Relaxed structures from a DFT study of interstitial O near the interface of orthorhombic Hf0.5Zr0.5O2(100) on amorphous SiO2

They can include metastable forms and reference structures, such as a clean host or a free molecule. Learned potentials proposed many of the starting structures, and made any amorphous part.

A periodic cell (Hf25O175Si37Zr25, charge -2), relaxed in r2SCAN:
262
Lattice="11.3069 0 0 0.0483 11.343 0 0 0 25.8547" pbc="T T T"
O 9.67 7.988 0.01
O 11.177 10.255 0.023
O 6.716 1.054 0.122
O 9.294 1.856 0.239
O 2.864 6.002 0.173
O 4.925 7.639 0.237
O 0.329 6.778 0.317
O 7.246 8.834 0.25
O 4.879 4.126 0.367
O 2.432 10.918 0.369
Zr 9.092 4.114 0.932
Zr 2.4 1.836 0.959
Hf 1.079 4.968 0.956
Hf 3.543 9.316 1.106
Zr 11.281 8.602 1.203
Hf 5.892 2.774 1.332
Zr 4.632 5.825 1.315
Zr 6.823 10.696 1.273
Hf 10.445 0.604 1.429
Hf 8.215 7.395 1.407
O 8.785 10.728 1.716
O 4.239 1.591 1.755
O 10.896 3.669 1.796
O 6.585 6.192 1.842
O 1.847 8.435 1.875
O 0.924 1.08 2.441
O 7.668 3.315 2.395
O 2.003 3.41 2.411
O 5.31 10.072 2.401
O 8.882 5.604 2.564
O 9.899 7.92 2.566
O 6.466 1.018 2.708
O 3.177 5.578 2.661
O 4.139 7.91 2.67
O 11.017 10.233 2.678
O 0.677 6.107 2.92
O 5.265 4.037 2.963
O 7.471 8.662 2.959
O 2.999 10.707 2.994
O 9.761 1.615 3.077
Zr 4.594 0.506 3.627
Zr 0.238 2.85 3.615
Zr 2.405 7.322 3.644
Zr 7.047 5.117 3.653
Zr 9.258 9.687 3.743
Hf 7.926 1.81 4.01
Hf 3.408 4.076 4.021
Hf 10.288 6.295 4.026
Hf 5.639 8.581 3.979
Hf 1.247 10.873 3.982
O 3.466 1.984 4.413
O 5.799 6.517 4.446
O 10.301 4.231 4.483
O 1.226 8.788 4.487
O 8.064 11.096 4.493
O 0.483 1.276 5.001
O 7.266 3.553 5.035
O 5.039 10.33 5.02
O 2.73 5.81 5.123
O 9.549 8.09 5.067
O 1.649 3.558 5.197
O 8.454 5.826 5.213
O 6.148 1.291 5.28
O 3.929 8.071 5.269
O 10.709 10.371 5.263
O 9.142 2.008 5.719
O 4.659 4.247 5.689
O 0.168 6.52 5.703
O 6.943 8.796 5.665
O 2.459 11.073 5.69
Zr 2.272 1.806 6.287
Zr 9.083 4.08 6.309
Zr 4.549 6.341 6.309
Zr 0.051 8.634 6.307
Zr 6.824 10.889 6.298
Hf 10.337 0.627 6.615
Hf 8.113 7.43 6.629
Hf 3.612 9.673 6.637
Hf 5.832 2.868 6.653
Hf 1.343 5.132 6.668
O 4.11 1.722 7.137
O 10.927 3.971 7.128
O 6.412 6.229 7.095
O 1.9 8.533 7.125
O 8.668 10.79 7.125
O 0.801 1.133 7.569
O 5.378 10.211 7.64
O 7.603 3.422 7.697
O 3.121 5.654 7.692
O 9.89 7.949 7.667
O 8.763 5.689 7.849
O 11.028 10.231 7.848
O 6.479 1.15 7.899
O 1.981 3.39 7.883
O 4.235 7.965 7.879
O 0.726 6.247 8.342
O 7.495 8.538 8.332
O 9.731 1.716 8.352
O 5.218 3.952 8.388
O 3.019 10.812 8.36
Zr 0.165 2.872 8.949
Zr 6.922 5.21 8.928
Zr 2.467 7.421 8.934
Zr 9.219 9.77 8.932
Zr 4.704 0.653 8.962
Hf 10.203 6.417 9.241
Hf 1.192 10.857 9.225
Hf 7.904 1.885 9.316
Hf 5.677 8.674 9.289
Hf 3.396 4.048 9.352
O 5.653 6.578 9.675
O 1.16 8.769 9.667
O 10.255 4.344 9.797
O 8.062 11.196 9.822
O 3.509 2.002 9.926
O 0.702 1.274 10.08
O 5.093 10.438 10.222
O 2.723 5.822 10.264
O 9.574 8.175 10.269
O 7.273 3.683 10.396
O 8.387 5.973 10.422
O 10.658 10.475 10.432
O 1.535 3.592 10.513
O 6.119 1.451 10.572
O 3.849 8.199 10.579
O 9.152 2.126 10.955
O 11.31 6.511 11.046
O 6.902 8.851 10.959
O 4.629 4.28 11.06
O 2.253 10.855 11.148
Zr 9.016 4.236 11.484
Zr 4.423 6.401 11.484
Zr 0.092 8.706 11.474
Zr 2.168 1.695 11.586
Zr 6.665 10.917 11.606
Hf 8.217 7.563 11.879
Hf 9.882 0.46 11.975
Hf 1.187 5.144 11.963
Hf 5.904 3.031 12.113
O 6.37 6.343 12.177
O 1.772 8.306 12.347
Hf 3.301 9.555 12.33
O 10.806 3.894 12.543
O 8.395 10.72 12.458
O 0.436 1.438 12.615
O 2.926 5.922 12.829
O 3.569 1.015 12.93
O 9.908 8.143 12.933
O 2.183 3.373 12.981
O 8.787 5.797 12.995
O 10.982 10.311 13.042
O 6.174 1.215 13.092
O 5.164 10.359 13.098
O 7.46 3.81 13.201
O 4.616 7.714 13.244
O 9.511 1.765 13.531
Si 10.902 2.544 13.474
Si 6.098 7.19 13.604
O 7.295 8.227 13.589
O 4.705 3.446 13.653
Si 4.859 0.501 13.762
O 0.753 5.823 13.856
Si 7.83 5.129 14.143
Si 10.338 9.236 14.069
O 2.699 9.872 14.239
Si 3.206 3.518 14.25
Si 2.244 6.118 14.357
O 6.505 5.974 14.65
O 0.207 2.787 14.93
O 0.292 8.706 14.918
O 2.946 4.875 15.116
Si 1.875 8.922 15.231
O 9.188 9.572 15.161
O 2.511 7.427 15.254
O 4.838 0.685 15.393
O 2.933 2.368 15.39
O 8.732 4.962 15.487
O 0.436 0.308 16.022
Si 11.269 1.841 16.203
Si 4.147 1.864 16.306
O 9.676 1.75 16.532
O 5.131 3.152 16.549
O 9.554 7.331 16.493
Si 9.231 8.921 16.648
Si 9.446 5.736 16.729
O 1.788 9.532 16.764
O 10.839 4.978 17.079
Si 0.555 10.498 17.172
O 0.688 2.631 17.422
O 7.569 3.052 17.37
O 7.798 9.112 17.44
O 10.445 9.698 17.421
O 3.686 1.431 17.824
Si 8.824 2.172 17.823
Si 6.097 3.542 17.773
O 8.664 5.55 18.125
Si 11.157 3.799 18.159
O 6.133 5.116 18.201
O 0.817 11.34 18.54
O 8.272 0.854 18.575
O 9.812 3.075 18.754
Si 7.096 8.894 18.904
Si 7.378 5.79 19.029
O 5.61 2.683 19.061
O 5.48 9.032 19.185
Si 4.25 1.839 19.303
O 7.341 7.365 19.329
O 0.711 4.351 19.38
O 1.337 6.913 19.72
O 7.79 9.966 19.901
Si 8.479 0.057 19.957
Si 0.318 10.941 20.016
O 4.633 0.497 20.101
O 0.577 9.366 20.093
O 10.074 11.194 20.256
O 3.322 2.678 20.364
Si 1.204 5.452 20.408
O 3.111 8.764 20.449
O 7.523 5.066 20.462
Si 1.583 8.248 20.604
Si 4.72 8.797 20.62
O 2.667 5.109 20.969
O 1.033 0.445 21.139
O 7.922 0.965 21.152
O 5.117 4.362 21.196
Si 3.606 3.898 21.429
O 5.199 7.44 21.366
Si 4.684 0.163 21.689
Si 6.608 4.629 21.716
O 0.201 5.546 21.679
O 5.131 9.95 21.689
O 1.101 7.955 22.128
O 7.243 3.278 22.308
O 3.277 0.379 22.394
Si 7.232 1.677 22.394
O 5.728 1.101 22.489
Si 1.71 0.649 22.575
O 6.505 5.777 22.855
Si 0.466 6.638 22.855
Si 5.458 7.018 22.914
O 3.42 3.643 23.024
O 1.421 2.137 23.141
O 8.074 1.354 23.744
O 4.082 6.662 23.662
O 10.404 6.795 23.687
O 1.218 10.921 23.671
O 6.152 8.224 23.76
O 1.619 6.202 23.877
Si 2.53 2.848 24.136
Si 2.826 6.947 24.689
O 3.315 1.722 24.964
Si 7.916 1.883 25.249
O 2.655 8.477 25.162
Si 10.181 6.447 25.277
Si 5.855 8.672 25.271
Si 1.126 11.093 25.263
O 1.874 3.587 25.472
O 10.675 4.799 25.506
O 7.434 3.391 25.594
O 5.185 10.1 25.639
O 0.577 1.222 25.767
O 8.628 5.898 25.802

A periodic cell (Hf25O175Si37Zr25, charge -1, net moment 1 μB), relaxed in r2SCAN:
262
Lattice="11.3069 0 0 0.0483 11.343 0 0 0 25.8547" pbc="T T T"
O 9.674 7.98 0.008
O 11.177 10.256 0.033
O 6.722 1.048 0.139
O 9.297 1.851 0.25
O 2.864 5.993 0.17
O 4.928 7.635 0.231
O 0.329 6.767 0.319
O 7.25 8.826 0.251
O 4.879 4.11 0.382
O 2.435 10.91 0.37
Zr 9.098 4.104 0.934
Hf 1.08 4.958 0.947
Zr 2.41 1.831 0.954
Hf 3.546 9.298 1.082
Zr 11.285 8.595 1.197
Hf 5.901 2.764 1.344
Zr 4.637 5.821 1.304
Zr 6.827 10.683 1.274
Hf 10.452 0.6 1.434
Hf 8.221 7.387 1.404
O 8.79 10.725 1.73
O 4.246 1.581 1.763
O 10.902 3.662 1.806
O 6.588 6.188 1.848
O 1.851 8.431 1.879
O 7.678 3.307 2.408
O 2.015 3.405 2.42
O 5.312 10.069 2.4
O 0.93 1.077 2.45
O 8.888 5.597 2.572
O 9.904 7.914 2.563
O 6.475 1.01 2.732
O 3.195 5.576 2.666
O 4.147 7.907 2.663
O 11.026 10.227 2.687
O 0.689 6.104 2.927
O 5.277 4.025 2.98
O 7.477 8.664 2.961
O 3.004 10.709 3.01
O 9.772 1.608 3.095
Zr 4.593 0.498 3.624
Zr 0.251 2.845 3.616
Zr 2.413 7.319 3.633
Zr 7.054 5.108 3.651
Zr 9.265 9.683 3.736
Hf 7.939 1.803 4.02
Hf 3.42 4.072 4.021
Hf 10.298 6.289 4.021
Hf 5.644 8.579 3.968
Hf 1.251 10.873 3.985
O 3.485 1.981 4.434
O 10.313 4.227 4.496
O 5.81 6.518 4.455
O 1.233 8.786 4.494
O 8.084 11.09 4.517
O 0.496 1.274 5.015
O 7.282 3.547 5.046
O 5.055 10.327 5.025
O 2.745 5.807 5.127
O 9.562 8.085 5.065
O 1.663 3.553 5.207
O 8.462 5.822 5.218
O 6.174 1.283 5.322
O 3.934 8.074 5.263
O 10.712 10.374 5.281
O 4.675 4.244 5.702
O 0.179 6.515 5.71
O 6.956 8.797 5.668
O 2.469 11.073 5.702
O 9.156 2.005 5.751
Zr 2.29 1.801 6.289
Zr 9.097 4.078 6.309
Zr 4.563 6.343 6.296
Zr 0.069 8.626 6.297
Zr 6.843 10.875 6.3
Hf 10.353 0.623 6.625
Hf 8.124 7.422 6.614
Hf 3.634 9.674 6.626
Hf 5.844 2.87 6.658
Hf 1.36 5.127 6.664
O 10.942 3.969 7.143
O 6.424 6.228 7.101
O 1.918 8.542 7.131
O 4.133 1.718 7.161
O 8.674 10.814 7.172
O 0.809 1.133 7.579
O 7.611 3.423 7.706
O 3.139 5.652 7.699
O 9.897 7.946 7.661
O 5.391 10.222 7.651
O 2.002 3.385 7.893
O 8.77 5.689 7.852
O 4.261 7.968 7.864
O 11.037 10.221 7.856
O 6.516 1.149 7.966
O 0.741 6.243 8.346
O 7.509 8.56 8.327
O 9.742 1.737 8.424
O 5.23 3.945 8.408
O 3.046 10.814 8.371
Zr 6.925 5.217 8.923
Zr 2.496 7.419 8.916
Zr 9.233 9.739 8.915
Zr 4.715 0.658 8.978
Zr 0.18 2.882 8.951
Hf 10.215 6.405 9.222
Hf 1.223 10.833 9.211
Hf 7.901 1.912 9.334
Hf 5.684 8.69 9.287
Hf 3.409 4.049 9.357
O 5.667 6.594 9.677
O 1.19 8.748 9.668
O 10.238 4.337 9.804
O 3.524 2 9.972
O 8.255 11.266 9.966
O 0.687 1.246 10.077
O 5.13 10.454 10.24
O 2.725 5.823 10.277
O 9.596 8.155 10.259
O 7.302 3.687 10.401
O 8.377 5.999 10.422
O 10.713 10.391 10.416
O 1.545 3.578 10.52
O 6.16 1.45 10.606
O 3.871 8.214 10.557
O 6.957 8.904 10.934
O 11.315 6.494 11.047
O 9.185 2.18 11.12
O 4.647 4.301 11.062
O 2.253 10.847 11.145
Zr 8.999 4.319 11.507
Zr 4.429 6.423 11.479
Zr 0.136 8.639 11.479
Zr 2.154 1.661 11.58
Zr 6.684 10.933 11.656
Hf 9.894 0.337 11.791
Hf 1.233 5.156 11.948
Hf 8.222 7.594 11.872
Hf 5.884 3.042 12.131
O 6.371 6.403 12.177
O 1.822 8.269 12.34
Hf 3.323 9.564 12.354
O 10.819 3.959 12.511
O 8.411 10.774 12.542
O 0.336 1.41 12.559
O 3.53 0.965 12.941
O 2.981 5.873 12.857
O 9.909 8.157 12.924
O 2.096 3.325 13.016
O 8.772 5.835 13.019
O 10.976 10.324 13.022
O 6.147 1.235 13.123
O 5.181 10.368 13.12
O 7.398 3.879 13.206
O 4.603 7.769 13.218
O 9.365 1.947 13.359
Si 10.905 2.592 13.366
O 4.634 3.411 13.642
Si 6.088 7.262 13.595
O 7.287 8.296 13.567
Si 4.838 0.506 13.787
O 0.772 5.848 13.823
Si 10.338 9.251 14.063
Si 7.786 5.182 14.158
O 2.697 9.866 14.242
Si 3.147 3.487 14.27
Si 2.255 6.107 14.363
O 6.475 6.053 14.652
O 0.049 2.698 14.882
O 0.3 8.702 14.887
O 2.891 4.84 15.141
Si 1.875 8.909 15.234
O 9.197 9.579 15.163
O 2.525 7.419 15.251
O 4.805 0.683 15.412
O 2.876 2.333 15.403
O 8.677 4.967 15.495
O 0.395 0.265 16.009
Si 11.194 1.782 16.193
Si 4.1 1.854 16.328
O 9.602 1.676 16.513
O 9.527 7.324 16.476
O 5.07 3.155 16.551
Si 9.215 8.914 16.649
Si 9.415 5.733 16.731
O 1.78 9.514 16.764
O 10.809 4.965 17.047
Si 0.542 10.47 17.179
O 7.52 3.029 17.335
O 0.63 2.614 17.366
O 7.783 9.109 17.436
O 10.438 9.666 17.428
O 3.653 1.415 17.842
Si 8.764 2.143 17.807
Si 6.059 3.538 17.764
Si 11.117 3.782 18.128
O 8.652 5.537 18.132
O 6.118 5.111 18.186
O 0.81 11.33 18.532
O 8.21 0.845 18.585
O 9.771 3.051 18.709
Si 7.077 8.883 18.902
Si 7.357 5.778 19.029
O 5.583 2.683 19.055
O 5.462 9.019 19.179
Si 4.235 1.826 19.316
O 7.326 7.353 19.319
O 0.67 4.324 19.355
O 1.286 6.889 19.701
O 7.772 9.947 19.906
Si 8.454 0.041 19.96
Si 0.303 10.93 20.01
O 4.643 0.49 20.109
O 0.568 9.357 20.085
O 10.056 11.184 20.22
O 3.301 2.656 20.374
Si 1.169 5.426 20.387
O 3.092 8.714 20.427
O 7.498 5.047 20.458
Si 1.559 8.22 20.587
Si 4.699 8.771 20.611
O 2.637 5.09 20.939
O 1.004 0.435 21.142
O 7.919 0.941 21.17
O 5.09 4.359 21.191
Si 3.581 3.892 21.422
O 5.196 7.421 21.358
Si 4.672 0.141 21.695
Si 6.584 4.61 21.713
O 0.184 5.513 21.674
O 5.088 9.922 21.689
O 1.083 7.928 22.113
O 7.208 3.254 22.302
O 3.26 0.379 22.385
Si 7.218 1.654 22.404
O 5.724 1.055 22.512
Si 1.693 0.64 22.571
Si 0.454 6.611 22.844
O 6.492 5.756 22.856
Si 5.455 7.005 22.906
O 3.396 3.647 23.02
O 1.405 2.125 23.146
O 4.076 6.661 23.657
O 10.397 6.773 23.685
O 1.212 10.911 23.674
O 8.072 1.351 23.754
O 6.157 8.209 23.754
O 1.609 6.187 23.872
Si 2.519 2.84 24.13
Si 2.818 6.933 24.679
O 3.312 1.719 24.961
O 2.648 8.464 25.163
Si 7.918 1.876 25.256
Si 10.181 6.436 25.274
Si 5.863 8.664 25.261
Si 1.127 11.089 25.264
O 1.871 3.578 25.475
O 10.676 4.787 25.511
O 7.435 3.383 25.609
O 5.192 10.091 25.634
O 0.583 1.217 25.777
O 8.63 5.889 25.809

A periodic cell (Hf25O175Si37Zr25), relaxed in r2SCAN:
262
Lattice="11.3069 0 0 0.0483 11.343 0 0 0 25.8547" pbc="T T T"
O 9.656 7.992 0.018
O 11.173 10.262 0.025
O 6.71 1.053 0.131
O 2.85 6.001 0.189
O 4.912 7.641 0.245
O 9.285 1.857 0.26
O 0.304 6.768 0.338
O 7.232 8.828 0.265
O 4.861 4.108 0.383
O 2.426 10.915 0.382
Zr 2.403 1.832 0.949
Zr 9.085 4.11 0.928
Hf 1.064 4.953 0.923
Hf 3.533 9.301 1.091
Zr 11.273 8.605 1.195
Hf 5.893 2.765 1.337
Zr 4.628 5.819 1.303
Zr 6.813 10.693 1.269
Hf 10.446 0.599 1.426
Hf 8.209 7.395 1.412
O 8.779 10.719 1.733
O 4.236 1.585 1.773
O 10.889 3.672 1.805
O 6.576 6.188 1.853
O 1.835 8.439 1.893
O 7.668 3.315 2.407
O 2.004 3.412 2.416
O 5.314 10.079 2.424
O 0.92 1.081 2.453
O 8.877 5.602 2.579
O 9.896 7.92 2.571
O 6.472 1.018 2.718
O 3.2 5.584 2.678
O 4.135 7.923 2.684
O 11.018 10.23 2.689
O 0.684 6.108 2.942
O 5.268 4.021 2.984
O 7.467 8.649 2.989
O 2.998 10.712 3.026
O 9.763 1.609 3.091
Zr 4.593 0.505 3.624
Zr 0.24 2.847 3.603
Zr 7.039 5.113 3.645
Zr 2.396 7.319 3.631
Zr 9.249 9.689 3.732
Hf 7.929 1.809 4.003
Hf 3.405 4.072 4.013
Hf 10.287 6.294 4.014
Hf 5.629 8.583 3.985
Hf 1.244 10.872 3.985
O 3.461 1.976 4.442
O 10.304 4.23 4.499
O 5.796 6.52 4.467
O 1.229 8.787 4.516
O 8.057 11.093 4.516
O 0.484 1.276 5.023
O 7.271 3.549 5.045
O 2.728 5.806 5.126
O 9.546 8.088 5.073
O 5.034 10.333 5.058
O 1.647 3.555 5.208
O 8.448 5.824 5.226
O 6.139 1.294 5.289
O 3.922 8.073 5.299
O 10.697 10.37 5.277
O 9.141 2.005 5.736
O 4.657 4.247 5.701
O 0.159 6.521 5.722
O 6.933 8.801 5.703
O 2.447 11.067 5.724
Zr 2.277 1.802 6.278
Zr 9.09 4.078 6.294
Zr 4.551 6.333 6.294
Zr 0.048 8.629 6.292
Zr 6.817 10.893 6.29
Hf 10.338 0.627 6.605
Hf 5.842 2.874 6.639
Hf 1.344 5.127 6.647
Hf 8.116 7.42 6.609
Hf 3.612 9.671 6.652
O 6.414 6.232 7.112
O 8.662 10.795 7.142
O 4.113 1.73 7.176
O 10.927 3.974 7.152
O 1.883 8.558 7.177
O 0.801 1.129 7.597
O 7.606 3.426 7.701
O 3.113 5.656 7.684
O 9.878 7.951 7.679
O 5.385 10.215 7.715
O 6.478 1.155 7.898
O 1.985 3.388 7.891
O 8.78 5.685 7.863
O 4.226 7.968 7.914
O 11.018 10.217 7.869
O 9.735 1.72 8.371
O 5.232 3.97 8.396
O 0.726 6.265 8.353
O 7.496 8.518 8.366
O 3.024 10.832 8.382
Zr 4.702 0.667 8.95
Zr 0.17 2.886 8.938
Zr 6.93 5.219 8.913
Zr 2.451 7.402 8.92
Zr 9.195 9.761 8.902
Hf 10.206 6.426 9.237
Hf 1.177 10.895 9.187
Hf 7.905 1.887 9.287
Hf 3.413 4.054 9.328
Hf 5.686 8.666 9.288
O 5.672 6.609 9.699
O 1.237 8.806 9.795
O 8.013 11.167 9.814
O 3.521 2.005 9.941
O 10.326 4.383 9.858
O 0.639 1.282 10.121
O 2.763 5.812 10.24
O 9.598 8.181 10.286
O 7.29 3.679 10.378
O 8.41 5.966 10.42
O 4.968 10.436 10.378
O 10.639 10.465 10.45
O 1.554 3.58 10.506
O 6.127 1.442 10.557
O 3.83 8.199 10.623
O 9.124 2.097 10.972
O 6.882 8.871 10.985
O 4.648 4.28 11.077
O 0.124 6.632 11.073
O 2.237 10.925 11.068
Zr 9.013 4.217 11.492
Zr 4.448 6.374 11.51
Zr 11.329 8.778 11.453
Zr 2.157 1.712 11.561
Zr 6.764 10.938 11.602
Hf 1.151 5.115 11.921
Hf 8.178 7.526 11.866
Hf 9.943 0.507 12.005
Hf 3.603 9.794 11.964
Hf 5.943 3.018 12.074
O 6.397 6.281 12.186
O 10.819 3.862 12.53
O 8.461 10.734 12.482
O 0.475 1.423 12.69
O 1.951 8.645 12.68
O 2.838 5.988 12.756
O 3.565 0.779 12.869
O 9.855 8.143 12.881
O 2.215 3.346 12.961
O 8.817 5.761 12.985
O 6.197 1.184 13.062
O 10.989 10.261 13.07
O 7.497 3.768 13.192
O 5.231 10.3 13.162
O 4.643 7.596 13.303
Si 10.928 2.557 13.519
O 9.538 1.77 13.556
O 4.711 3.298 13.618
Si 6.128 7.102 13.644
O 7.311 8.157 13.604
Si 4.904 0.479 13.763
O 2.28 9.585 13.796
O 0.743 5.741 13.858
Si 10.232 9.204 14.054
Si 3.23 3.455 14.235
Si 7.889 5.074 14.155
Si 2.24 6.044 14.317
O 6.551 5.886 14.668
O 0.139 8.508 14.88
O 0.197 2.842 14.975
O 3.035 4.851 15.043
O 2.477 7.357 15.232
Si 1.687 8.738 15.169
O 9.135 9.575 15.169
O 4.828 0.67 15.38
O 2.917 2.322 15.369
O 8.813 4.932 15.477
O 0.417 0.357 16.002
Si 11.228 1.878 16.236
Si 4.136 1.852 16.313
O 9.638 1.754 16.546
O 5.088 3.161 16.528
O 9.528 7.33 16.502
O 1.807 9.598 16.522
Si 9.225 8.92 16.665
Si 9.449 5.732 16.751
O 10.845 4.999 17.138
Si 0.582 10.524 17.113
O 7.527 3.087 17.318
O 10.507 9.68 17.355
O 0.645 2.624 17.474
O 7.821 9.145 17.475
O 3.677 1.408 17.816
Si 8.758 2.197 17.82
Si 6.06 3.569 17.754
O 8.621 5.542 18.109
Si 11.117 3.8 18.214
O 6.093 5.139 18.191
O 0.97 11.24 18.505
O 8.157 0.9 18.571
O 9.748 3.09 18.759
Si 7.1 8.912 18.937
O 5.586 2.695 19.032
Si 7.345 5.8 19.028
O 5.482 9.043 19.199
Si 4.244 1.833 19.299
O 7.343 7.375 19.332
O 0.675 4.318 19.44
O 1.31 6.894 19.73
Si 8.484 0.087 19.927
O 7.803 9.988 19.924
Si 0.349 10.917 19.968
O 10.109 11.259 20.036
O 4.647 0.496 20.091
O 0.524 9.335 20.112
O 3.304 2.668 20.35
Si 1.188 5.439 20.437
O 3.085 8.762 20.417
O 7.496 5.065 20.452
Si 1.563 8.233 20.609
Si 4.694 8.793 20.619
O 2.658 5.102 20.977
O 1.023 0.409 21.128
O 8.025 0.967 21.182
O 5.109 4.332 21.194
Si 3.595 3.883 21.422
O 5.165 7.434 21.367
Si 4.69 0.163 21.681
Si 6.597 4.616 21.714
O 0.19 5.539 21.709
O 5.091 9.94 21.696
O 1.116 7.943 22.144
O 7.251 3.274 22.302
O 3.283 0.418 22.378
Si 7.265 1.672 22.389
O 5.768 1.074 22.462
Si 1.708 0.638 22.559
O 6.481 5.767 22.851
Si 0.456 6.638 22.871
Si 5.44 7.01 22.911
O 3.408 3.626 23.019
O 1.4 2.121 23.135
O 4.066 6.661 23.674
O 10.391 6.81 23.698
O 1.237 10.911 23.671
O 8.083 1.356 23.757
O 6.139 8.213 23.763
O 1.595 6.194 23.908
Si 2.514 2.833 24.12
Si 2.812 6.94 24.696
O 3.3 1.714 24.964
O 2.635 8.47 25.182
Si 7.912 1.881 25.254
Si 10.164 6.449 25.279
Si 5.848 8.666 25.27
Si 1.128 11.092 25.258
O 1.862 3.579 25.462
O 10.658 4.792 25.499
O 7.425 3.388 25.609
O 5.179 10.095 25.649
O 0.576 1.219 25.774
O 8.617 5.899 25.816
